Task: estimate the SevenNet-l3i5 (machine-learned potential) result for TaNaO<sub>2</sub> (No. 160).
Answer: isotropic shear modulus μ (Hill approximation) 93.47 GPa, Young's modulus E in the Hill approximation 244.2 GPa, stiffness matrix element C11 411.1 GPa, stiffness matrix element C12 194.8 GPa, stiffness matrix element C13 102.8 GPa and stiffness matrix element C33 313.2 GPa